Simulation summary

r2SCAN with a full core hole predicts that an O atom (of a hydroxyl; neighbours Ga at 1.91 Å (which has 4 O), Zn at 2.01 Å (4 O), In at 2.41 Å (6 O); H at 0.996 Å; 1.0 Å from the defect) at interstitial H (charge +1; as a hydroxyl; nearest metals Zn at 2.4 Å, Ga at 2.5 Å, Ga at 2.5 Å, In at 2.6 Å and In at 3.0 Å) in reduced-density amorphous InGaZnO4 (ρ = 5.53 g cm⁻³) (remark: such values missed their lab check; a learned potential made the glass) has an E_onset(with defect) − E_onset(without defect) for the same atom's O K-edge absorption of 1.90 eV and a defect-induced shift of the same atom's O K-edge absorption centroid of 1.14 eV.